Q: What does CCSD(T)//ωB97X-D3(BJ) give for the reaction of SiH3CH3 with H2 to form SiH4 and CH4 in the gas phase (remark: the same calculation in ωB97M-V missed its lab check on activation energies)?
A: The activation enthalpy at 298 K relative to the separated reactants on the singlet surface is 312.7 kJ/mol.

Q: What does CCSD(T)//ωB97X-D3(BJ) give for the bimolecular gas-phase exchange Ga(CH3)3 + SiF4 → Ga(CH3)2F + SiF3CH3 (remark: not checked against measurements; its basis overbinds saddles with such heavy atoms, so the barrier is probably too low)?
A: The activation enthalpy at 298 K relative to the separated reactants on the singlet surface is 83.4 kJ/mol.

Q: What does ωB97M-V//ωB97X-D3(BJ) give for the gas-phase protolysis Si(CH3)2(OH)2 + H2O → Si(CH3)(OH)3 + CH4 (remark: this method missed its lab check on activation energies)?
A: The activation enthalpy at 298 K relative to the separated reactants on the singlet surface is 163.1 kJ/mol.

Task: estimate the PW6B95-D3(BJ)//ωB97X-D3(BJ) (ωB97X-V for some structures) result for the gas-phase ligand exchange Ru(acac)2(CO)2 + SiH2I2 → Ru(acac)I(CO)2 + SiH2IOC(CH3)(CHC(CH3)(O)) (acac: acetylacetonate) (remark: not checked against measurements).
Answer: activation enthalpy at 298 K relative to the separated reactants on the singlet surface 49.1 kJ/mol

Q: What does ωB97M-V//ωB97X-D3(BJ) give for the gas-phase protolysis WOF4 + HN(CH3)2 → WO(N(CH3)2)F3 + HF (remark: this method missed its lab check on activation energies; the saddle lies below the separated products)?
A: The activation enthalpy at 298 K relative to the separated reactants on the singlet surface is 21.7 kJ/mol.

Task: estimate the PW6B95-D3(BJ)//ωB97X-D3(BJ) result for the reaction of SiH(OCH3)3 with H2 to form SiH2(OCH3)2 and CH3OH in the gas phase (remark: the same calculation in ωB97M-V missed its lab check on activation energies).
Answer: activation enthalpy at 298 K relative to the separated reactants on the singlet surface 213.9 kJ/mol

Q: What does PBE0-D3(BJ)//ωB97X-D3(BJ) give for the reaction of SiH(CH3)(OH)2 with H2O to form SiH(OH)3 and CH4 in the gas phase (remark: the same calculation in ωB97M-V missed its lab check on activation energies)?
A: The activation enthalpy at 298 K relative to the separated reactants on the singlet surface is 141.6 kJ/mol.

Q: What does CCSD(T)//ωB97X-D3(BJ) give for the bimolecular gas-phase exchange MoH3Cl + SiH4 → MoH4 + SiH3Cl (remark: not checked against measurements; the saddle lies below the separated products; its basis overbinds saddles with such heavy atoms, so the barrier is probably too low)?
A: The 298 K activation enthalpy for the triplet channel measured from the separated-reactant asymptote is 60.0 kJ/mol.

Task: estimate the PW6B95-D3(BJ)//ωB97X-D3(BJ) result for the gas-phase protolysis Ta(N(CH3)2)5 + N2H4 → Ta(N(CH3)2)4(NH2NH) + HN(CH3)2 (remark: the same calculation in ωB97M-V missed its lab check on activation energies).
Answer: activation enthalpy at 298 K relative to the separated reactants on the singlet surface 22.9 kJ/mol

Q: What does PW6B95-D3(BJ)//ωB97X-D3(BJ) give for the reaction of SiHCl3 with CH3CH2OH to form SiHCl2OCH2CH3 and HCl in the gas phase (remark: the same calculation in ωB97M-V missed its lab check on activation energies; part of the path wasn't followed, so the barrier may be higher)?
A: The activation enthalpy at 298 K relative to the separated reactants on the singlet surface is 41.4 kJ/mol.

Task: estimate the PBE0-D3(BJ)//ωB97X-D3(BJ) result for the gas-phase ligand exchange Mo(CH2CHCH2)Cp(CO)2 + SiH3N(CH3)2 → Mo(N(CH3)2)Cp(CO)2 + SiH3CH2CHCH2 (remark: not checked against measurements; a lower saddle may exist).
Answer: activation enthalpy at 298 K relative to the separated reactants on the singlet surface 188.0 kJ/mol

Q: What does PW6B95-D3(BJ)//ωB97X-D3(BJ) give for the formation of Sn(CH2)(CH3)3 and OH from Sn(CH3)4 and a free O atom via gas-phase abstraction (remark: the same calculation in ωB97M-V missed its lab check on activation energies)?
A: The 298 K activation enthalpy for the triplet channel measured from the separated-reactant asymptote is 6.8 kJ/mol.